Formula & Space group & Method & Result \\
\hline
Al$_{2}$IrMn & #139 & DFT-r2SCAN & worst-axis ρ$_{0λ}$ 18.8 ×10⁻¹⁶ Ω m² \\
Ba3H2As4O14 & C2/c & DFT-r2SCAN & C$_{44}$ 16.5 GPa; C$_{55}$ 20.0 GPa; C$_{66}$ 33.5 GPa; C$_{15}$ 0.0 GPa; C$_{25}$ 2.6 GPa; C$_{35}$ -3.3 GPa \\
TlAg2PbF8 & P2/m & DFT-r2SCAN & mean Ag spin magnetic moment including the spin polarization it induces 0.50 μB \\
Zr$_{2}$HfSe$_{6}$ & #162 & r2SCAN+rVV10 & mean atoms-in-molecules (AIM) charge on Hf 2.08 e; mean atoms-in-molecules (AIM) charge on Zr 2.03 e; mean atoms-in-molecules (AIM) charge on Se -1.02 e \\